[r2SCAN+rVV10] SbP5 [Cm]: minimum P–P interatomic distance = 2.22 Å, first-neighbor distance r(Sb–P) = 2.54 Å
[r2SCAN] Sc3MgRu2 [P4/mmm]: first-neighbor distance r(Sc–Ru) = 2.70 Å, minimum Mg–Mg interatomic distance = 3.24 Å
[r2SCAN+rVV10] boron disulfide (BS2) [P21/c]: first-neighbor distance r(B–S) = 1.79 Å
[r2SCAN+rVV10] Ti3TaS8 [R-3m]: first-neighbor distance r(Ti–S) = 2.42 Å, first-neighbor distance r(Ta–S) = 2.44 Å